Calculated properties

compound, symmetry, case, functional, "distance from the F atom to its nearest neighbour, Zn (charge +1) [Å]", displacement of the F atom from the lattice site (charge +1) [Å]
wurtzite ZnO, P63mc, F on O's site, HSE, 2.16, 0.00